Computed values

According to PBEsol, Zn substituting for Al (5-fold site) in Y3Ag3Al8 (C2/m) (1 in 16) has a substitutional energy of -0.15 eV.